Simulation summary

crystal & symmetry & case & theory & remark & result \\
\hline
Li$_4$MgHg & P2$_1$/m, monoclinic & (001)-oriented surface & r2SCAN & on (001), N next to Li, H to Hg and Li & barrier to splitting adsorbed NH3 in r2SCAN 1.00 eV; barrier to splitting gaseous NH3 in r2SCAN 0.17 eV; transition-state energy for splitting NH3 in r2SCAN 0.173 eV \\
Gd$_2$TiO$_5$ & Pnma, orthorhombic & - & r²SCAN+U & - & density 6.59 g/cm³; energy above competing phases -25 meV/atom \\
Sc$_4$Ag$_3$Zn & P4/mmm, tetragonal & - & r2SCAN & - & shear modulus 40 GPa; Young's modulus 103 GPa \\
KPt$_4$Ge$_2$ & P4$_2$/mnm, tetragonal & (201)-oriented surface & r²SCAN+rVV10 & - & surface energy 1.25 J/m2 \\